Simulation summary

HISS gives the La-decorated O vacancy (2 adjacent Hf replaced with 2 La) in the vicinity of the a-HfO2-on-a-In3GaZn2O8 interface (distance from interface 1 into the amorphous HfO2: 0.1 Å) (remark: one site in one model; shallow levels aren't counted) a stable charge state at the VBM of amorphous In3GaZn2O8 of 2 e and a thermodynamically stable charge state for E_F at the a-In3GaZn2O8 CBM of 0.00 e.